Computed values

formula	system	method	remark	surface-normal component of the infrared intensity per cell [km/mol]
p(2×2) buckled-dimer reconstruction of clean Si(100)	band of the C-C stretch of CH3 bonded to C (mixed with the N-C stretch of CH2 bonded to C and N; N-C stretch of CH3 bonded to N; the 2nd highest in wavenumber of 3 such; one mode per cell) at the reacting site after the step Hf(NEtMe)4 → Hf(NEtMe)3* + NEtMe*, 1.2 nm² cell	DFT-PBEsol	not checked against measurements; the product may have lower forms	6.0
α-cristobalite SiO2(101) with 4.9 single silanols per nm²	band of the O-H stretch of weakly hydrogen-bonded OH bonded to Si (the lower in wavenumber of 2 such; 3 modes per cell) at the reacting site before the step O-H* + Hf(OMe)4 → O-Hf(OMe)3* + MeOH, 1.6 nm² cell	r2SCAN+rVV10	not checked against measurements	53
amorphous InGaZnO4 with 6.9 OH per nm²	band of the bend of OH bonded to In and Zr (the highest in wavenumber of 3 such; one mode per cell) at the reacting site after the step O-ZrCl3* + H2O → O-ZrCl2(OH)* + HCl (earlier: ZrCl4 binds at O-H and loses Cl as HCl), 1.2 nm² cell	DFT-PBEsol	not checked against measurements; one small patch, and a learned potential made the glass; other bonds also changed, which the equation doesn't show; the product may have lower forms	10
bare (0001)-oriented Ru	band of the up-and-down vibration of H bonded to three Ru (mixed with the in-plane vibration of H bonded to three Ru; one mode per cell) at the reacting site after the step BH3 → BH2* + H*, 1.0 nm² cell	DFT-PBEsol	not checked against measurements; the product may have lower forms	0.0